Simulation summary

* Cs2AgLuCl6 (Fm-3m): r²SCAN+rVV10 enthalpy of formation -2.22 eV/atom
* Cu3F12K2Zn (R-3m): r2SCAN enthalpy of formation -2.21 eV/atom
* Ba4OPt (C2/c): r²SCAN+rVV10 enthalpy of formation -1.18 eV/atom
* BiMnO4 (I41/a): r²SCAN+U enthalpy of formation -1.36 eV/atom
* Al2Lu3 (P42/mnm): r2SCAN enthalpy of formation -0.36 eV/atom
* GaPtZn (P4/nmm): r2SCAN enthalpy of formation -0.53 eV/atom
* Ge14PdSi17 (Pm): r2SCAN enthalpy of formation 0.03 eV/atom
* F8Gd2Ra (C2/m): r2SCAN enthalpy of formation -4.35 eV/atom
* ScPdAuSn (F-43m): r2SCAN enthalpy of formation -0.72 eV/atom
* MgPd8Pt2 (C2/m): r2SCAN enthalpy of formation -0.20 eV/atom
* Ba6Br3Pd2Tl (C2/m): r²SCAN+rVV10 enthalpy of formation -1.22 eV/atom
* Gd3Zn11 (Immm): r2SCAN enthalpy of formation -0.35 eV/atom
* Co4Sc3Ta (P4/mmm): r2SCAN enthalpy of formation -0.29 eV/atom
* CdGePt5 (P4/mmm): r2SCAN enthalpy of formation -0.33 eV/atom
* Ag3F8Np (I4/mmm): r²SCAN+U enthalpy of formation -2.38 eV/atom
* AgGa7 (Fm-3m): r2SCAN enthalpy of formation 0.12 eV/atom
* C9H12N2O4 (Cc): r²SCAN+rVV10 enthalpy of formation -0.37 eV/atom
* Au2InBi (Pm): r2SCAN enthalpy of formation -0.11 eV/atom
* H7MgNdNi4 (F-43m): r2SCAN enthalpy of formation -0.26 eV/atom
* Bi3SeTe2 (P-3m1): r²SCAN+rVV10 enthalpy of formation -0.25 eV/atom
* Cl6HfHg3Se2 (P21/c): r²SCAN+rVV10 enthalpy of formation -1.28 eV/atom
* Pt6Rh2Ru (C2/m): r2SCAN enthalpy of formation 0.00 eV/atom
* La3Pd3Zn8 (Immm): r2SCAN enthalpy of formation -0.53 eV/atom
* Cl7In2Mn2Tl (C2/m): r²SCAN+U+rVV10 enthalpy of formation -1.32 eV/atom